AgCrTe2 [R-3m, no. 166]; DFT-LDA; density of electronic states g(E) within roughly 0.2 eV on either side of the Fermi level: 0.175 states/eV per atom; Fermi-surface average of vF: 3.102 10⁵ m/s; spin polarisation of the electronic states near the Fermi level: 67.74 %; largest atomic spin magnetic moment: 3.024 Bohr magnetons
Rb2LaInO4 [P2/m, no. 10], in the Rb2LaYO4 lattice; vdW-DF-cx; effective mass of electrons: 0.31 m₀